First-principles data

Crystal; Symmetry; Functional; Result
Au2Ba3Zn; P4/mmm, tetragonal; r²SCAN; "ε″ (interband, 3 eV) 2.4; ε″ (interband, 5 eV) 4.5"
AgCa2In7; P-4m2, tetragonal; r²SCAN; "ε″ (interband, 3 eV) 14; ε″ (interband, 5 eV) 3.6"
AgCa4Mg3; P4/mmm, tetragonal; r²SCAN; "ε″ (interband, 0.5 eV) 25; ε″ (interband, 0.75 eV) 7.0; ε″ (interband, 1 eV) 4.3; ε″ (interband, 1.25 eV) 10; ε″ (interband, 1.5 eV) 7.3; ε″ (interband, 2 eV) 6.8"
BaLaPt2; P4/mmm, tetragonal; r²SCAN; "ε″ (interband, 0.5 eV) 11; ε″ (interband, 0.75 eV) 13; ε″ (interband, 1 eV) 8.7; ε″ (interband, 1.25 eV) 5.9; ε″ (interband, 1.5 eV) 9.8; ε″ (interband, 2 eV) 20"
AgGe2MgSr; I-4m2, tetragonal; r²SCAN; "ε″ (interband, 3 eV) 10; ε″ (interband, 5 eV) 8.5"
Sr2Ir2Ge; C2/c; r²SCAN; "ε″ (interband, 0.5 eV) 25; ε″ (interband, 0.75 eV) 22; ε″ (interband, 1 eV) 22; ε″ (interband, 1.25 eV) 18; ε″ (interband, 1.5 eV) 17; ε″ (interband, 2 eV) 15"
AsCNbV; P6_3mc, hexagonal; r²SCAN; "ε″ (interband, 0.5 eV) 28; ε″ (interband, 0.75 eV) 50; ε″ (interband, 1 eV) 44; ε″ (interband, 1.25 eV) 32; ε″ (interband, 1.5 eV) 28; ε″ (interband, 2 eV) 22"
Mg2Pd4Sn3; C2/m, monoclinic; r²SCAN; "ε″ (interband, 3 eV) 7.8; ε″ (interband, 5 eV) 6.9"
AuLaMg2Pt; I4mm, tetragonal; r²SCAN; "ε″ (interband, 3 eV) 7.7; ε″ (interband, 5 eV) 5.7"
GaZnZr; P6_3/mmc, hexagonal; r²SCAN; "ε″ (interband, 0.5 eV) 14; ε″ (interband, 0.75 eV) 18; ε″ (interband, 1 eV) 23; ε″ (interband, 1.25 eV) 23; ε″ (interband, 1.5 eV) 23; ε″ (interband, 2 eV) 19"
Bi3LaMg2; Pmc2_1, orthorhombic; r2SCAN+rVV10; "ε″ (interband, 0.5 eV) 6.2; ε″ (interband, 0.75 eV) 16; ε″ (interband, 1 eV) 41; ε″ (interband, 1.25 eV) 29; ε″ (interband, 1.5 eV) 24; ε″ (interband, 2 eV) 19"
ordered Sr0.5Ca0.5PdP; P-3m1, trigonal; r²SCAN; "ε″ (interband, 3 eV) 6.1; ε″ (interband, 5 eV) 5.6"
WFe2Ir; P4/mmm; r²SCAN; "ε″ (interband, 0.5 eV) 45; ε″ (interband, 0.75 eV) 50; ε″ (interband, 1 eV) 51; ε″ (interband, 1.25 eV) 44; ε″ (interband, 1.5 eV) 44; ε″ (interband, 2 eV) 37"
GaMoZr; Imma, orthorhombic; r²SCAN; "ε″ (interband, 3 eV) 15; ε″ (interband, 5 eV) 9.7"
Mo6V; R-3m, rhombohedral; r²SCAN; "ε″ (interband, 0.5 eV) 31; ε″ (interband, 0.75 eV) 21; ε″ (interband, 1 eV) 28; ε″ (interband, 1.25 eV) 34; ε″ (interband, 1.5 eV) 37; ε″ (interband, 2 eV) 29"
Ga3Sn2; R-3m, rhombohedral; r²SCAN; "ε″ (interband, 3 eV) 4.2; ε″ (interband, 5 eV) 2.6"